Calculated properties

Crystal & Space group & Case & Functional & Remark & Result \\
\hline
cubic Y$_{2}$O$_{3}$ & - & Fe on the Y site, in its lowest form at each charge & HSE06 hybrid DFT & not checked against measurements & (0/−) thermodynamic transition level above the valence band edge 3.34 eV; pressure derivative of the (0/-1) level position above the valence-band maximum 46 meV/GPa; rate of change with pressure of E$_{C}$ − E$_{T}$ for the (0/-1) level -17 meV/GPa \\
alpha-GaN & - & pair made of Ca on the Ga site and P on the N site, net spin 1 μB at charge +2 and 0 μB at charge +1, in a metastable form at charge +1 & r2SCAN meta-GGA & it has rearranged away from the named sites; one charge is never the lowest (negative U); this method missed its lab check & (2+/+) thermodynamic transition level above the valence band edge 0.30 eV; (2+/+) thermodynamic transition level below the conduction band edge 2.07 eV \\
cubic GaSb & - & Pt on the Ga site & r2SCAN+rVV10 with HSE06 band edges & an unsure finite-size correction; spin-orbit coupling matters here, and is left out; less sure for a partly filled d or f shell; a charge may not be stable & (−/2−) thermodynamic transition level above the valence band edge 0.79 eV; (−/2−) thermodynamic transition level below the conduction band edge 0.09 eV \\
m-HfO$_{2}$ & - & Be on the Hf site & DD-RSH-CAM & - & (2+/+) thermodynamic transition level above the valence band edge 1.98 eV \\
InAl$_{3}$As$_{4}$ & No. 215 & Pt on the Al site, an ordered alloy & HSE06 hybrid DFT & spin-orbit coupling matters here, and is left out; less sure for a partly filled d or f shell & (+/0) thermodynamic transition level above the valence band edge 0.47 eV; (+/0) thermodynamic transition level below the conduction band edge 1.68 eV; (0/−) thermodynamic transition level above the valence band edge 0.96 eV; (0/−) thermodynamic transition level below the conduction band edge 1.19 eV; (−/2−) thermodynamic transition level above the valence band edge 1.73 eV; (−/2−) thermodynamic transition level below the conduction band edge 0.42 eV \\
single Ni impurity atom in fluorosilicate glass (FSG) (SiOF) with 7% F & - & mean over cells' lowest sites & r2SCAN+rVV10 on r2SCAN geometries & not checked against measurements; the glass is a bond-switching model & (2+/+) thermodynamic transition level above the valence band edge 1.50 eV; (+/0) thermodynamic transition level above the valence band edge 4.16 eV; (0/−) thermodynamic transition level above the valence band edge 4.60 eV \\
stibnite Sb$_{2}$S$_{3}$ & - & Ge on the S site, on the 4c site with 3 Sb neighbours at a mean 2.75 Å & r2SCAN+rVV10 with HSE06 band edges & - & (4+/2+) thermodynamic transition level above the valence band edge 0.68 eV; (4+/2+) thermodynamic transition level below the conduction band edge 1.14 eV; (2+/0) thermodynamic transition level above the valence band edge 0.95 eV; (2+/0) thermodynamic transition level below the conduction band edge 0.88 eV; (0/2−) thermodynamic transition level above the valence band edge 1.25 eV; (0/2−) thermodynamic transition level below the conduction band edge 0.58 eV \\
bixbyite Sc$_{2}$O$_{3}$ & - & N on the O site, net spin 1 μB at charge +4 and 2 μB at charge +3, in a metastable form at charge +4 & HSE06 hybrid DFT & may be a broken-symmetry spin state; one charge is never the lowest (negative U); an unsure charge correction; one charge would lose its carrier to a band; the host itself traps this carrier about as well & (4+/3+) thermodynamic transition level above the valence band edge -0.04 eV; (4+/3+) thermodynamic transition level below the conduction band edge 5.75 eV \\
Ga$_{3}$AlP$_{4}$ & No. 215 & Te on the P site, an ordered alloy & DD-RSH-CAM + a hydrogenic model with r2SCAN's band mass & this method missed its lab check & (+/0) thermodynamic transition level above the valence band edge 2.33 eV; (+/0) thermodynamic transition level below the conduction band edge 0.04 eV \\
rhombohedral YOF & R-3m & K on Y's site & HSE06 hybrid DFT & a charge may not be stable; the host's gap may be too narrow & (+/0) thermodynamic transition level above the valence band edge 1.52 eV; (+/0) thermodynamic transition level below the conduction band edge 5.12 eV; (0/−) thermodynamic transition level above the valence band edge 1.54 eV; (0/−) thermodynamic transition level below the conduction band edge 5.10 eV; (−/2−) thermodynamic transition level above the valence band edge 1.61 eV; (−/2−) thermodynamic transition level below the conduction band edge 5.03 eV \\
alpha-Al$_{2}$O$_{3}$ & No. 167 & Te on the O site, net spin 1 μB at charge +5 and 0 μB at charge +4, in a metastable form at charge +4 & HSE06 hybrid DFT & it has rearranged away from the named sites; an unsure charge correction & (5+/4+) thermodynamic transition level above the valence band edge 1.91 eV; (5+/4+) thermodynamic transition level below the conduction band edge 6.20 eV \\
rhombohedral LaAlO3 & R-3c & Si on O's site & G0W0 from r2SCAN + r2SCAN relaxation energies & not converged with the cell's size; r2SCAN misplaces the host's 4f levels; a charge may not be stable; the host's gap may be too narrow; not checked against measurements & (−/2−) thermodynamic transition level above the valence band edge 4.40 eV \\
2H-WSe$_{2}$ & No. 194 & Cl on the Se site, net spin 0 μB at charge +1 and 1 μB at charge 0 & DD-r2SCAN & - & (+/0) thermodynamic transition level above the valence band edge 1.22 eV; (+/0) thermodynamic transition level below the conduction band edge 0.23 eV \\
4H-SiC & - & pair made of As on the Si site and Sc on the Si site, on the hexagonal site of Si and the quasi-cubic site of Si, net spin 1 μB at charge +1 and 0 μB at charge 0 & DD-r2SCAN & - & (+/0) thermodynamic transition level above the valence band edge 0.37 eV; (+/0) thermodynamic transition level below the conduction band edge 3.13 eV \\
rutile GeO$_{2}$ & - & Tc on the Ge site, in its lowest form at each charge & HSE06 hybrid DFT & not checked against measurements & (2+/+) thermodynamic transition level above the valence band edge 0.53 eV; pressure derivative of the (+2/+1) level position above the valence-band maximum -4 meV/GPa; rate of change with pressure of E$_{C}$ − E$_{T}$ for the (+2/+1) level 57 meV/GPa \\
zincite (ZnO) & - & P on the O site, net spin 0 μB at charge +3 and 1 μB at charge +2, in a metastable form at charge +3 & DD-r2SCAN & the same atoms are lower as another defect; it has rearranged away from the named sites; one charge is never the lowest (negative U) & (3+/2+) thermodynamic transition level above the valence band edge 2.31 eV; (3+/2+) thermodynamic transition level below the conduction band edge 1.04 eV \\
rhombohedral Bi$_{2}$Se$_{3}$ & No. 166 & Zn interstitial & r2SCAN+rVV10 with HSE06 band edges + a hydrogenic model with r2SCAN's band mass & a lower state may be missing; spin-orbit coupling matters here, and is left out; this method missed its lab check & (2+/+) thermodynamic transition level above the valence band edge 0.80 eV; (2+/+) thermodynamic transition level below the conduction band edge 0.00 eV; (+/0) thermodynamic transition level above the valence band edge 0.81 eV; (+/0) thermodynamic transition level below the conduction band edge 0.00 eV \\
Bi$_{3}$SbTe$_{6}$ & No. 166 & C on the Te site, an ordered alloy, on the 6c site with 3 Bi neighbours at a mean 3.07 Å & HSE06 hybrid DFT & a lower state may be missing; spin-orbit coupling matters here, and is left out; this method missed its lab check & (−/2−) thermodynamic transition level above the valence band edge 0.24 eV; (−/2−) thermodynamic transition level below the conduction band edge 0.48 eV \\
rhombohedral BaTiO$_{3}$ & - & Si on the O site & r2SCAN with HSE06 band edges & the host's gap is unsure & (4+/2+) thermodynamic transition level above the valence band edge 3.18 eV; (4+/2+) thermodynamic transition level below the conduction band edge 0.78 eV; (2+/0) thermodynamic transition level above the valence band edge 3.60 eV; (2+/0) thermodynamic transition level below the conduction band edge 0.36 eV \\
cubic ZnS & - & pair made of Ag on the Zn site and a vacancy on the Zn sublattice, in its lowest form at each charge & HSE06 hybrid DFT & not checked against measurements & (−/2−) thermodynamic transition level above the valence band edge 1.58 eV; pressure derivative of the (-1/-2) level position above the valence-band maximum -29 meV/GPa; rate of change with pressure of E$_{C}$ − E$_{T}$ for the (-1/-2) level 92 meV/GPa \\
ScAl$_{7}$N$_{8}$ & No. 8 & Cd on the Al site, an ordered alloy, on the 2a site with 4 N neighbours at a mean 1.91 Å & DD-RSH-CAM & this method missed its lab check & (0/−) thermodynamic transition level above the valence band edge 1.41 eV; (0/−) thermodynamic transition level below the conduction band edge 4.59 eV \\
complex of F_S and an adjacent in-plane V_S in a free-standing 2H-phase WS$_{2}$ monolayer & - & - & r2SCAN+rVV10+SOC & such values missed their lab check & (+/0) thermodynamic transition level above the valence band edge 0.54 eV; (+/0) thermodynamic transition level below the conduction band edge 1.17 eV; charge-state transition energy E(+1/0) on the absolute vacuum scale -5.18 eV; (0/−) thermodynamic transition level above the valence band edge 1.52 eV; (0/−) thermodynamic transition level below the conduction band edge 0.19 eV; charge-state transition energy E(0/-1) on the absolute vacuum scale -4.21 eV \\
monoclinic ZrO$_{2}$ & No. 14 & N on the O site, on the O site with 3 Zr neighbours at a mean 2.09 Å, net spin 0 μB at charge +1 and 1 μB at charge 0 & DD-r2SCAN & one charge is never the lowest (negative U) & (+/0) thermodynamic transition level above the valence band edge 2.12 eV; (+/0) thermodynamic transition level below the conduction band edge 3.89 eV \\
InAlP$_{2}$ & No. 115 & Pt on the Al site & r2SCAN with HSE06 band edges & spin-orbit coupling matters here, and is left out; less sure for a partly filled d or f shell & (+/0) thermodynamic transition level above the valence band edge 0.52 eV; (+/0) thermodynamic transition level below the conduction band edge 1.74 eV; (0/−) thermodynamic transition level above the valence band edge 1.00 eV; (0/−) thermodynamic transition level below the conduction band edge 1.26 eV; (−/2−) thermodynamic transition level above the valence band edge 1.82 eV; (−/2−) thermodynamic transition level below the conduction band edge 0.44 eV \\